Simulation summary

the tetragonal CaCuN(101) surface in #131 was studied in r²SCAN, where its work function equals 2.40 eV.
Within r2SCAN+rVV10, the tetragonal SeVZr(001) surface in #139 is found to have a work function of 2.49 eV.
the hexagonal beryllium(10-10) surface in #194 was studied in r²SCAN, where its work function equals 4.52 eV. In experiments on Be (P63/mmc), the work function is 4.98 eV (thermionic).
Within GGA-PBE, the trigonal Ba2Ru(0001) surface in #164 is found to have a work function of 2.12 eV.
Within GGA-PBE, the (001) surface of LiBaGe2 in Pnma is found to have a work function of 2.75 eV.
Within r2SCAN+rVV10, the cubic nickel digermanide(331) surface in #225 (spin polarisation off) is found to have a work function of 4.70 eV.
the cubic PPtSr(110) surface in #198 was studied in r²SCAN, where its work function equals 2.31 eV.
the tetragonal Ag2BaSi2(101) surface in #139 was studied in GGA-PBE, where its work function equals 2.34 eV.
the tetragonal LuRu2Si2(001) surface in #139 was studied in r2SCAN+rVV10, where its work function equals 2.78 eV.
The (0001) surface of CaC6 in R-3m (another cut) was studied in r2SCAN+rVV10, where its work function equals 3.18 eV.
the orthorhombic RuScSi(101) surface in #62 was studied in r²SCAN, where its work function equals 3.49 eV.
Within r2SCAN+rVV10, the tetragonal B2CsPt2(103) surface in #139 is found to have a work function of 3.37 eV.
the monoclinic nickel disulfide(102) surface in #15 (spin polarisation off) was studied in r2SCAN+rVV10, where its work function equals 5.24 eV.
the orthorhombic Ag11Sb(100) surface in #63 was studied in r²SCAN, where its work function equals 4.45 eV.
the hexagonal LaRu2(10-10) surface in #194 was studied in GGA-PBE, where its work function equals 2.59 eV.
Within r²SCAN, the (100) surface of LiCuSb in F-43m is found to have a work function of 4.27 eV.
The (111) surface of Pt in Fm-3m was studied in r2SCAN+rVV10, where its work function equals 5.82 eV. Measurements on it find a work function of 5.9 eV ((111) face, clean surface).
Within r²SCAN, the tetragonal AcRuSi3(110) surface in #107 is found to have a work function of 3.96 eV.
the orthorhombic BaLaPt2(001) surface in #59 was studied in r²SCAN, where its work function equals 1.73 eV.
The (110) surface of ScZrOs2 in Fm-3m was studied in r²SCAN, where its work function equals 4.28 eV.
the tetragonal BaGe2Ni2(001) surface in #139 (spin polarisation off) was studied in r²SCAN, where its work function equals 1.30 eV.
the tetragonal Ce2Os(001) surface in #139 was studied in GGA-PBE, where its work function equals 2.95 eV.
the tetragonal GaZr(001) surface in #141 was studied in r²SCAN, where its work function equals 3.15 eV.
the L10 AuCu(101) surface in #123 was studied in r²SCAN, where its work function equals 4.97 eV.
the orthorhombic AlRu2Th2(112) surface in #71 was studied in r²SCAN, where its work function equals 3.39 eV.
the Cu3Au-type Pt3Zn(111) surface was studied in GGA-PBE, where its work function equals 5.17 eV.
the hexagonal B2Ce(10-10) surface in #191 was studied in GGA-PBE, where its work function equals 2.20 eV.
Within r²SCAN, the rocksalt vanadium carbide(100) surface in #225 is found to have a work function of 4.28 eV. Experiment gives VC (Fm-3m) a work function of 3.85 eV (298 K).
Within r²SCAN, the hexagonal Ga3Hf3Nb2(21-31) surface in #193 is found to have a work function of 4.13 eV.
the tetragonal PPd6(102) surface in #139 was studied in r²SCAN, where its work function equals 4.68 eV.
the orthorhombic Pd2Sr2Tl(112) surface in #71 was studied in r²SCAN, where its work function equals 2.94 eV.
Within r²SCAN, the (10-12) surface of AcPdBi in P63/mmc is found to have a work function of 3.14 eV.